Simulation summary

1. AmSe2I2 [#2]: r2SCAN+rVV10 nearest neighbours (Se–Se) 2.28 Å, nearest neighbours (Am–Se) 2.97 Å, nearest neighbours (Am–I) 3.12 Å
2. Zn3SeS2 [#9], S_Zn, 4a (0.02, 0.41, 0.01): r2SCAN with HSE06 band edges transition level above valence band (-1/-2) 2.01 eV, transition level below conduction band (-1/-2) 0.97 eV
3. ZnTe [F-43m], Te vacancy: HSE06 transition level above valence band (+2/0) 1.02 eV, transition level below conduction band (+2/0) 1.30 eV
4. Li5TlO4 [#137], H_i: DD-RSH-CAM (remark: further charges may be stable) transition level above valence band (+1/0) 4.01 eV, transition level below conduction band (+1/0) 0.87 eV, transition level above valence band (0/-1) 4.41 eV, transition level below conduction band (0/-1) 0.47 eV
5. SnGeTe3 [#14]: r2SCAN+rVV10 energy of formation -0.11 eV per atom
6. B2 ScMg [Pm-3m], (111) surface, ending in Mg over Sc: r2SCAN work function 3.51 eV
7. NiAuIn2(10-11) slab [#164], top layer a half-occupied layer of Ni, then In: r2SCAN outer atoms move out from slab middle (Ni) -0.29 Å
8. YPtSb [#216], C_Sb: r2SCAN with HSE06 band edges transition level above valence band (0/-1) 0.01 eV, transition level below conduction band (0/-1) 0.78 eV